{"compound": "Al-terminated L12 Al3Sc(100) roughened by a half-monolayer strip of its own atoms between two straight steps", "system": "steps about 12.3 Å apart, 100 Å² surface cell", "method": "r²SCAN + Boltzmann transport", "remark": "this method missed its lab check on pure metals", "diffuseness 1 - p of electron scattering (share of drift momentum lost, 0 if specular)": 0.542, "added resistivity times thickness per surface of a thick film (averaged over current directions) [μΩ cm nm]": 14.53, "added resistivity times thickness per surface of a thick film (current along [010], parallel to the steps) [μΩ cm nm]": 8.54, "added resistivity times thickness per surface of a thick film (current along [001], across the steps) [μΩ cm nm]": 20.56}
{"compound": "CsCl-structured IrAl(110) dosed with 4.0 O atoms per nm² at random positions and annealed", "system": "mean of 2 samples, 101 Å² surface cell", "method": "PBEsol + spin-orbit coupling + Boltzmann transport", "remark": "the same calculation in r2SCAN missed its lab check on pure metals; a wider cell would probably scatter more", "diffuseness 1 - p of electron scattering (share of drift momentum lost, 0 if specular)": 0.454, "added resistivity times thickness per surface of a thick film (averaged over current directions) [μΩ cm nm]": 19.70, "added resistivity times thickness per surface of a thick film (current along [001]) [μΩ cm nm]": 16.85, "added resistivity times thickness per surface of a thick film (current along [1-10]) [μΩ cm nm]": 22.44}
{"compound": "Si-terminated fluorite NiSi2(111) with one adsorbed Al atom per cell", "system": "cut with its top layer 0.78 Å above the next (Ni) layer, 151 Å² surface cell", "method": "r²SCAN + Boltzmann transport", "remark": "this method missed its lab check on pure metals", "diffuseness 1 - p of electron scattering (share of drift momentum lost, 0 if specular)": 0.557, "added resistivity times thickness per surface of a thick film [μΩ cm nm]": 16.90, "diffuse-scattering cross-section per defect [Å²]": 9.3, "rise in resistivity times thickness over the clean surface's, scaled to one defect per nm² [μΩ cm nm]": 2.83}
{"compound": "Al-terminated θ-CuAl2(110) with one adsorbed Al atom per cell", "system": "cut with its top layer 1.35 Å above the next (Al) layer, termination variant 1, 163 Å² surface cell", "method": "r²SCAN + Boltzmann transport", "remark": "this method missed its lab check on pure metals", "diffuseness 1 - p of electron scattering (share of drift momentum lost, 0 if specular)": 0.481, "added resistivity times thickness per surface of a thick film (averaged over current directions) [μΩ cm nm]": 6.29, "added resistivity times thickness per surface of a thick film (current along [001]) [μΩ cm nm]": 5.40, "added resistivity times thickness per surface of a thick film (current along [1-10]) [μΩ cm nm]": 7.19, "diffuse-scattering cross-section per defect [Å²]": 15.4, "rise in resistivity times thickness over the clean surface's, scaled to one defect per nm² [μΩ cm nm]": 2.01}
{"compound": "tantalum adsorption system on fcc iridium (111) with one adsorbed atom per cell", "system": "102 Å² surface cell", "method": "PBEsol + spin-orbit coupling + Boltzmann transport", "remark": "the same calculation in r2SCAN missed its lab check", "diffuseness 1 - p of electron scattering (share of drift momentum lost, 0 if specular)": 0.713, "added resistivity times thickness per surface of a thick film [μΩ cm nm]": 4.45, "diffuse-scattering cross-section per defect [Å²]": 22.4, "rise in resistivity times thickness over the clean surface's, scaled to one defect per nm² [μΩ cm nm]": 1.39}
{"compound": "NiSi (MnP-type) (100) plane, Si-terminated, no roughness or adsorbates", "system": "cut with its top layer 0.87 Å above the next (Ni) layer, primitive surface cell", "method": "LAK + Boltzmann transport", "remark": "the same calculation in r2SCAN missed its lab check on pure metals", "diffuseness 1 - p of electron scattering (share of drift momentum lost, 0 if specular)": 0.330, "added resistivity times thickness per surface of a thick film (averaged over current directions) [μΩ cm nm]": 7.81, "added resistivity times thickness per surface of a thick film (current along [010]) [μΩ cm nm]": 9.30, "added resistivity times thickness per surface of a thick film (current along [001]) [μΩ cm nm]": 6.33, "diffuseness 1 - p of electron scattering (share of drift momentum lost, 0 if specular) (before relaxation)": 0.335, "added resistivity times thickness per surface of a thick film (if it were fully diffuse) [μΩ cm nm]": 23.66}
{"compound": "carbon adsorption system on fcc aluminum (111) with one adsorbed atom per cell", "system": "111 Å² surface cell", "method": "LAK + Boltzmann transport", "remark": "the same calculation in r2SCAN missed its lab check", "diffuseness 1 - p of electron scattering (share of drift momentum lost, 0 if specular)": 0.681, "added resistivity times thickness per surface of a thick film [μΩ cm nm]": 6.59, "diffuse-scattering cross-section per defect [Å²]": 22.6, "rise in resistivity times thickness over the clean surface's, scaled to one defect per nm² [μΩ cm nm]": 2.18}
{"compound": "bcc Mo(110) slab with one Si adsorbate atom per surface supercell", "system": "112 Å² surface cell", "method": "PBEsol + Boltzmann transport", "remark": "the same calculation in r2SCAN missed its lab check", "diffuseness 1 - p of electron scattering (share of drift momentum lost, 0 if specular)": 0.360, "added resistivity times thickness per surface of a thick film (averaged over current directions) [μΩ cm nm]": 3.69, "added resistivity times thickness per surface of a thick film (current along [001]) [μΩ cm nm]": 4.42, "added resistivity times thickness per surface of a thick film (current along [1-10]) [μΩ cm nm]": 2.95, "diffuse-scattering cross-section per defect [Å²]": 28.3, "rise in resistivity times thickness over the clean surface's, scaled to one defect per nm² [μΩ cm nm]": 2.90}
{"compound": "CsCl-type ScAl(110) with a flat, clean surface", "system": "128 Å² surface cell", "method": "r²SCAN + Boltzmann transport", "remark": "this method missed its lab check on pure metals; the bare face reconstructs in this cell", "diffuseness 1 - p of electron scattering (share of drift momentum lost, 0 if specular)": 0.042, "added resistivity times thickness per surface of a thick film (averaged over current directions) [μΩ cm nm]": 1.58, "added resistivity times thickness per surface of a thick film (current along [001]) [μΩ cm nm]": 0.57, "added resistivity times thickness per surface of a thick film (current along [1-10]) [μΩ cm nm]": 2.56, "diffuseness 1 - p of electron scattering (share of drift momentum lost, 0 if specular) (before relaxation)": 0.028, "added resistivity times thickness per surface of a thick film (if it were fully diffuse) [μΩ cm nm]": 37.71}
{"compound": "silicon adsorption system on fcc copper (110) with one adsorbed atom per cell", "system": "108 Å² surface cell", "method": "PBEsol + Boltzmann transport", "remark": "the same calculation in r2SCAN missed its lab check", "diffuseness 1 - p of electron scattering (share of drift momentum lost, 0 if specular)": 0.442, "added resistivity times thickness per surface of a thick film (averaged over current directions) [μΩ cm nm]": 5.80, "added resistivity times thickness per surface of a thick film (current along [1-10]) [μΩ cm nm]": 5.01, "added resistivity times thickness per surface of a thick film (current along [001]) [μΩ cm nm]": 6.58, "diffuse-scattering cross-section per defect [Å²]": 35.9, "rise in resistivity times thickness over the clean surface's, scaled to one defect per nm² [μΩ cm nm]": 4.70}
{"compound": "D022 Al3Ti(112) with one adsorbed F atom per cell", "system": "110 Å² surface cell", "method": "r²SCAN + Boltzmann transport", "remark": "this method missed its lab check on pure metals", "diffuseness 1 - p of electron scattering (share of drift momentum lost, 0 if specular)": 0.830, "added resistivity times thickness per surface of a thick film (averaged over current directions) [μΩ cm nm]": 20.96, "added resistivity times thickness per surface of a thick film (current along [11-1]) [μΩ cm nm]": 24.26, "added resistivity times thickness per surface of a thick film (current along [1-10]) [μΩ cm nm]": 17.65, "diffuse-scattering cross-section per defect [Å²]": 15.6, "rise in resistivity times thickness over the clean surface's, scaled to one defect per nm² [μΩ cm nm]": 3.93}
{"compound": "hcp Ru(10-10) with a flat, clean surface", "system": "cut with its top layer 1.56 Å above the next, primitive surface cell", "method": "r²SCAN + Boltzmann transport", "remark": "this method missed its lab check", "diffuseness 1 - p of electron scattering (share of drift momentum lost, 0 if specular)": 0.300, "added resistivity times thickness per surface of a thick film (averaged over current directions) [μΩ cm nm]": 2.03, "added resistivity times thickness per surface of a thick film (current along [1-210]) [μΩ cm nm]": 2.45, "added resistivity times thickness per surface of a thick film (current along [0001]) [μΩ cm nm]": 1.61, "diffuseness 1 - p of electron scattering (share of drift momentum lost, 0 if specular) (before relaxation)": 0.267, "added resistivity times thickness per surface of a thick film (if it were fully diffuse) [μΩ cm nm]": 6.76}
{"compound": "Al-terminated CsCl-type NiAl(111) with 15.6 O atoms per nm², deposited at random and annealed", "system": "mean of 2 samples, 128 Å² surface cell", "method": "LAK + Boltzmann transport", "remark": "the same calculation in r2SCAN missed its lab check on pure metals", "diffuseness 1 - p of electron scattering (share of drift momentum lost, 0 if specular)": 0.839, "added resistivity times thickness per surface of a thick film [μΩ cm nm]": 13.31}
{"compound": "P-3m1 Pt2Al3(01-12) under a thin melt-quenched SiO2 layer", "system": "layer of 40 atoms per nm², mean of 2 samples, 151 Å² surface cell", "method": "r²SCAN + Boltzmann transport", "remark": "this method missed its lab check on pure metals; a learned potential made the layer", "diffuseness 1 - p of electron scattering (share of drift momentum lost, 0 if specular)": 0.884, "added resistivity times thickness per surface of a thick film (averaged over current directions) [μΩ cm nm]": 25.51, "added resistivity times thickness per surface of a thick film (current along [2-1-10]) [μΩ cm nm]": 21.05, "added resistivity times thickness per surface of a thick film (current along [01-1-1]) [μΩ cm nm]": 29.97}
{"compound": "MnP-type NiSi(010) under a monolayer of hexagonal BN", "system": "114 Å² surface cell", "method": "r²SCAN + Boltzmann transport", "remark": "this method missed its lab check on pure metals", "diffuseness 1 - p of electron scattering (share of drift momentum lost, 0 if specular)": 0.392, "added resistivity times thickness per surface of a thick film (averaged over current directions) [μΩ cm nm]": 8.51, "added resistivity times thickness per surface of a thick film (current along [100]) [μΩ cm nm]": 5.27, "added resistivity times thickness per surface of a thick film (current along [001]) [μΩ cm nm]": 11.74}
{"compound": "bcc W(100) under a thin melt-quenched SiC layer", "system": "layer of 44 atoms per nm², mean of 2 samples, 161 Å² surface cell", "method": "PBEsol + Boltzmann transport", "remark": "the same calculation in r2SCAN missed its lab check; a learned potential made the layer; the bare face reconstructs in this cell", "diffuseness 1 - p of electron scattering (share of drift momentum lost, 0 if specular)": 0.559, "added resistivity times thickness per surface of a thick film [μΩ cm nm]": 9.67}
{"compound": "P21/m AuAl(010) with a flat, clean surface", "system": "primitive surface cell, cell with β = 92°", "method": "PBEsol + spin-orbit coupling + Boltzmann transport", "remark": "the same calculation in r2SCAN missed its lab check on pure metals", "diffuseness 1 - p of electron scattering (share of drift momentum lost, 0 if specular)": 0.239, "added resistivity times thickness per surface of a thick film (averaged over current directions) [μΩ cm nm]": 5.00, "added resistivity times thickness per surface of a thick film (current along [100]) [μΩ cm nm]": 7.16, "added resistivity times thickness per surface of a thick film (current perpendicular to [100]) [μΩ cm nm]": 2.81, "diffuseness 1 - p of electron scattering (share of drift momentum lost, 0 if specular) (before relaxation)": 0.239, "added resistivity times thickness per surface of a thick film (if it were fully diffuse) [μΩ cm nm]": 20.95}
{"compound": "L12 Al3Li(111) with a flat, clean surface", "system": "111 Å² surface cell", "method": "LAK + Boltzmann transport", "remark": "the same calculation in r2SCAN missed its lab check on pure metals", "diffuseness 1 - p of electron scattering (share of drift momentum lost, 0 if specular)": 0.683, "added resistivity times thickness per surface of a thick film [μΩ cm nm]": 10.08, "diffuseness 1 - p of electron scattering (share of drift momentum lost, 0 if specular) (before relaxation)": 0.684, "added resistivity times thickness per surface of a thick film (if it were fully diffuse) [μΩ cm nm]": 14.74}
{"compound": "D022 Al3Hf(112) with one adsorbed H atom per cell", "system": "116 Å² surface cell", "method": "LAK + Boltzmann transport", "remark": "the same calculation in r2SCAN missed its lab check on pure metals", "diffuseness 1 - p of electron scattering (share of drift momentum lost, 0 if specular)": 0.814, "added resistivity times thickness per surface of a thick film (averaged over current directions) [μΩ cm nm]": 21.53, "added resistivity times thickness per surface of a thick film (current along [11-1]) [μΩ cm nm]": 24.46, "added resistivity times thickness per surface of a thick film (current along [1-10]) [μΩ cm nm]": 18.59, "diffuse-scattering cross-section per defect [Å²]": 11.2, "rise in resistivity times thickness over the clean surface's, scaled to one defect per nm² [μΩ cm nm]": 2.97}
{"compound": "bcc W(100) with a flat, clean surface", "system": "161 Å² surface cell", "method": "PBEsol + spin-orbit coupling + Boltzmann transport", "remark": "the same calculation in r2SCAN missed its lab check; the bare face reconstructs in this cell", "diffuseness 1 - p of electron scattering (share of drift momentum lost, 0 if specular)": 0.421, "added resistivity times thickness per surface of a thick film [μΩ cm nm]": 8.51, "diffuseness 1 - p of electron scattering (share of drift momentum lost, 0 if specular) (before relaxation)": 0.584, "added resistivity times thickness per surface of a thick film (if it were fully diffuse) [μΩ cm nm]": 20.21}
{"compound": "PtSi(010) substrate with the MnP-type structure and a thin melt-quenched Al₂O₃ coating", "system": "layer of 49 atoms per nm², mean of 2 samples, 134 Å² surface cell", "method": "r²SCAN + Boltzmann transport", "remark": "this method missed its lab check on pure metals; a learned potential made the layer", "diffuseness 1 - p of electron scattering (share of drift momentum lost, 0 if specular)": 0.845, "added resistivity times thickness per surface of a thick film (averaged over current directions) [μΩ cm nm]": 24.61, "added resistivity times thickness per surface of a thick film (current along [100]) [μΩ cm nm]": 23.03, "added resistivity times thickness per surface of a thick film (current along [001]) [μΩ cm nm]": 26.20}
{"compound": "CsCl-structured OsAl(110) with 1 F adatom/cell", "system": "102 Å² surface cell", "method": "PBEsol + Boltzmann transport", "remark": "the same calculation in r2SCAN missed its lab check on pure metals; the bare face reconstructs in this cell", "diffuseness 1 - p of electron scattering (share of drift momentum lost, 0 if specular)": 0.772, "added resistivity times thickness per surface of a thick film (averaged over current directions) [μΩ cm nm]": 8.38, "added resistivity times thickness per surface of a thick film (current along [001]) [μΩ cm nm]": 4.41, "added resistivity times thickness per surface of a thick film (current along [1-10]) [μΩ cm nm]": 12.37, "diffuse-scattering cross-section per defect [Å²]": 19.7, "rise in resistivity times thickness over the clean surface's, scaled to one defect per nm² [μΩ cm nm]": 2.14}
{"compound": "L10 TiAl(111) with a flat, clean surface", "system": "111 Å² surface cell", "method": "LAK + Boltzmann transport", "remark": "the same calculation in r2SCAN missed its lab check on pure metals", "diffuseness 1 - p of electron scattering (share of drift momentum lost, 0 if specular)": 0.808, "added resistivity times thickness per surface of a thick film (averaged over current directions) [μΩ cm nm]": 14.72, "added resistivity times thickness per surface of a thick film (current along [1-10]) [μΩ cm nm]": 12.17, "added resistivity times thickness per surface of a thick film (current along [11-2]) [μΩ cm nm]": 17.26, "diffuseness 1 - p of electron scattering (share of drift momentum lost, 0 if specular) (before relaxation)": 0.780, "added resistivity times thickness per surface of a thick film (if it were fully diffuse) [μΩ cm nm]": 18.22}
{"compound": "TiSi (FeB-type) (100) plane, Si-terminated, no roughness or adsorbates", "system": "cut with its top layer 0.57 Å above the next (Si) layer, primitive surface cell", "method": "r²SCAN + Boltzmann transport", "remark": "this method missed its lab check on pure metals", "diffuseness 1 - p of electron scattering (share of drift momentum lost, 0 if specular)": 0.314, "added resistivity times thickness per surface of a thick film (averaged over current directions) [μΩ cm nm]": 17.77, "added resistivity times thickness per surface of a thick film (current along [010]) [μΩ cm nm]": 19.96, "added resistivity times thickness per surface of a thick film (current along [001]) [μΩ cm nm]": 15.68, "diffuseness 1 - p of electron scattering (share of drift momentum lost, 0 if specular) (before relaxation)": 0.296, "added resistivity times thickness per surface of a thick film (if it were fully diffuse) [μΩ cm nm]": 56.52}
{"compound": "pristine Si-terminated (0001) surface of R-3m CaSi₂", "system": "cut with its top layer 0.95 Å above the next (Si) layer, primitive surface cell", "method": "PBEsol + Boltzmann transport", "remark": "the same calculation in r2SCAN missed its lab check on pure metals", "diffuseness 1 - p of electron scattering (share of drift momentum lost, 0 if specular)": 0.144, "added resistivity times thickness per surface of a thick film [μΩ cm nm]": 4.18, "diffuseness 1 - p of electron scattering (share of drift momentum lost, 0 if specular) (before relaxation)": 0.144, "added resistivity times thickness per surface of a thick film (if it were fully diffuse) [μΩ cm nm]": 29.00}
{"compound": "fluorite AuAl2(110) roughened by 0.5 monolayer of its own atoms on random lattice sites", "system": "mean of 2 samples, 153 Å² surface cell", "method": "LAK + Boltzmann transport", "remark": "the same calculation in r2SCAN missed its lab check on pure metals; the bare face reconstructs in this cell", "diffuseness 1 - p of electron scattering (share of drift momentum lost, 0 if specular)": 0.805, "added resistivity times thickness per surface of a thick film (averaged over current directions) [μΩ cm nm]": 14.30, "added resistivity times thickness per surface of a thick film (current along [1-10]) [μΩ cm nm]": 14.29, "added resistivity times thickness per surface of a thick film (current along [001]) [μΩ cm nm]": 14.31}
{"compound": "Pd₂Si (Fe₂P-type) (11-20) plane, Pd-terminated, no roughness or adsorbates", "system": "cut with its top layer 0.44 Å above the next (Pd) layer, primitive surface cell", "method": "PBEsol + Boltzmann transport", "remark": "the same calculation in r2SCAN missed its lab check on pure metals", "diffuseness 1 - p of electron scattering (share of drift momentum lost, 0 if specular)": 0.172, "added resistivity times thickness per surface of a thick film (averaged over current directions) [μΩ cm nm]": 5.74, "added resistivity times thickness per surface of a thick film (current along [0001]) [μΩ cm nm]": 4.04, "added resistivity times thickness per surface of a thick film (current along [1-100]) [μΩ cm nm]": 7.44, "diffuseness 1 - p of electron scattering (share of drift momentum lost, 0 if specular) (before relaxation)": 0.222, "added resistivity times thickness per surface of a thick film (if it were fully diffuse) [μΩ cm nm]": 33.28}
{"compound": "Al-terminated D023 Al3Zr(110) with a flat, clean surface", "system": "primitive surface cell", "method": "LAK + Boltzmann transport", "remark": "the same calculation in r2SCAN missed its lab check on pure metals", "diffuseness 1 - p of electron scattering (share of drift momentum lost, 0 if specular)": 0.348, "added resistivity times thickness per surface of a thick film (averaged over current directions) [μΩ cm nm]": 17.21, "added resistivity times thickness per surface of a thick film (current along [1-10]) [μΩ cm nm]": 13.32, "added resistivity times thickness per surface of a thick film (current along [001]) [μΩ cm nm]": 21.28, "diffuseness 1 - p of electron scattering (share of drift momentum lost, 0 if specular) (before relaxation)": 0.491, "added resistivity times thickness per surface of a thick film (if it were fully diffuse) [μΩ cm nm]": 49.38}
{"compound": "I4/mmm Pt2Si(112) under a thin melt-quenched TiN layer", "system": "layer of 44 atoms per nm², mean of 2 samples, 137 Å² surface cell", "method": "PBEsol + spin-orbit coupling + Boltzmann transport", "remark": "the same calculation in r2SCAN missed its lab check on pure metals; a learned potential made the layer; so thin a layer can crystallize, which makes the result depend on the cell", "diffuseness 1 - p of electron scattering (share of drift momentum lost, 0 if specular)": 0.926, "added resistivity times thickness per surface of a thick film (averaged over current directions) [μΩ cm nm]": 28.82, "added resistivity times thickness per surface of a thick film (current along [11-1]) [μΩ cm nm]": 26.88, "added resistivity times thickness per surface of a thick film (current along [1-10]) [μΩ cm nm]": 30.79}
{"compound": "D513 Ni2Al3(11-20) with one adsorbed C atom per cell", "system": "135 Å² surface cell", "method": "LAK + Boltzmann transport", "remark": "the same calculation in r2SCAN missed its lab check on pure metals", "diffuseness 1 - p of electron scattering (share of drift momentum lost, 0 if specular)": 0.526, "added resistivity times thickness per surface of a thick film (averaged over current directions) [μΩ cm nm]": 16.63, "added resistivity times thickness per surface of a thick film (current along [0001]) [μΩ cm nm]": 19.61, "added resistivity times thickness per surface of a thick film (current along [1-100]) [μΩ cm nm]": 13.66, "diffuse-scattering cross-section per defect [Å²]": 61.8, "rise in resistivity times thickness over the clean surface's, scaled to one defect per nm² [μΩ cm nm]": 19.52}
{"compound": "hcp Ru(0001) under a thin melt-quenched Si3N4 layer", "system": "layer of 48 atoms per nm², mean of 2 samples, 101 Å² surface cell", "method": "LAK + Boltzmann transport", "remark": "the same calculation in r2SCAN missed its lab check; a learned potential made the layer", "diffuseness 1 - p of electron scattering (share of drift momentum lost, 0 if specular)": 0.796, "added resistivity times thickness per surface of a thick film [μΩ cm nm]": 5.71}
{"compound": "Si-terminated C54 TiSi2(010) with one adsorbed H atom per cell", "system": "cut with its top layer 0.72 Å above the next (Ti) layer, 163 Å² surface cell, with a the shortest axis and c the longest", "method": "PBEsol + Boltzmann transport", "remark": "the same calculation in r2SCAN missed its lab check on pure metals; the bare face reconstructs in this cell", "diffuseness 1 - p of electron scattering (share of drift momentum lost, 0 if specular)": 0.530, "added resistivity times thickness per surface of a thick film (averaged over current directions) [μΩ cm nm]": 10.26, "added resistivity times thickness per surface of a thick film (current along [100]) [μΩ cm nm]": 7.30, "added resistivity times thickness per surface of a thick film (current along [001]) [μΩ cm nm]": 13.37, "diffuse-scattering cross-section per defect [Å²]": 17.6, "rise in resistivity times thickness over the clean surface's, scaled to one defect per nm² [μΩ cm nm]": 3.40}